{"formula": "diamond-cubic germanium", "sg": "Fd3̄m, no. 227", "case": "substitutional Ta, at the measured lattice, charge -1, spin 1, about Td symmetry, nucleus: Ge with 4 Ge at 2.44 to 2.45 Å, 4.03 Å from the atom with the most spin, mean of 12 alike", "xc": "r²SCAN on HSE06 geometries", "remark": "the isotropic part lacks core polarization", "isotropic ⁷³Ge hyperfine coupling a [MHz]": -11.7, "axial ⁷³Ge hyperfine coupling b (A∥ = a + 2b) [MHz]": -0.35}